Cu3Sn in P63/mmc (-2% biaxial strain in the (0001) plane) was studied in PET-OMat-S (machine-learned potential), where its strain-induced change in total energy equals 5.525 meV atom⁻¹ and its mean in-plane stress (negative in compression) equals -3.009 GPa.
Mn₃CoTe₄ in C2/m was studied in MACE-MPA-0 (machine-learned potential), where its ΔEf equals -0.1 eV per atom.